formula & space group & theory & result \\
\hline
RbKGeSeS$_{2}$ & #12 & r²SCAN+rVV10 & average atomic basin volume of rubidium from Bader analysis 29.5 Å3; average atomic basin volume of potassium from Bader analysis 21.9 Å3; average atomic basin volume of germanium from Bader analysis 14.0 Å3; average atomic basin volume of selenium from Bader analysis 42.7 Å3; average atomic basin volume of sulfur from Bader analysis 36.2 Å3 \\
Bi3AsSe3 & P21/m & r²SCAN+rVV10 & average atomic basin volume of bismuth from Bader analysis 25.0 Å3; average atomic basin volume of arsenic from Bader analysis 27.8 Å3; average atomic basin volume of selenium from Bader analysis 34.8 Å3 \\
SrY2Ga6 & P6/mmm & r²SCAN & average atomic basin volume of strontium from Bader analysis 18.6 Å3; average atomic basin volume of yttrium from Bader analysis 17.8 Å3; average atomic basin volume of gallium from Bader analysis 24.3 Å3 \\
Ba2Pt3RhO12 & R-3m & r²SCAN & average atomic basin volume of barium from Bader analysis 26.7 Å3; average atomic basin volume of platinum from Bader analysis 11.8 Å3; average atomic basin volume of rhodium from Bader analysis 10.3 Å3; average atomic basin volume of oxygen from Bader analysis 12.3 Å3 \\
Hf$_{3}$Co$_{2}$Si$_{3}$ & #63 & r²SCAN & average atomic basin volume of hafnium from Bader analysis 14.1 Å3; average atomic basin volume of cobalt from Bader analysis 13.7 Å3; average atomic basin volume of silicon from Bader analysis 16.7 Å3 \\
Ba$_{2}$PaScAs$_{4}$ & #10 & r²SCAN+rVV10 & average atomic basin volume of barium from Bader analysis 27.7 Å3; average atomic basin volume of protactinium from Bader analysis 21.7 Å3; average atomic basin volume of scandium from Bader analysis 12.2 Å3; average atomic basin volume of arsenic from Bader analysis 34.8 Å3 \\
Cr$_{4}$Mn$_{2}$Zn$_{3}$C$_{3}$ & #15 & r²SCAN & average atomic basin volume of chromium from Bader analysis 10.1 Å3; average atomic basin volume of manganese from Bader analysis 10.7 Å3; average atomic basin volume of zinc from Bader analysis 16.4 Å3; average atomic basin volume of carbon from Bader analysis 9.9 Å3 \\
Ti$_{2}$Fe$_{5}$SiB$_{2}$ & #127 & r²SCAN & average atomic basin volume of titanium from Bader analysis 8.8 Å3; average atomic basin volume of iron from Bader analysis 11.3 Å3; average atomic basin volume of silicon from Bader analysis 11.8 Å3; average atomic basin volume of boron from Bader analysis 8.1 Å3 \\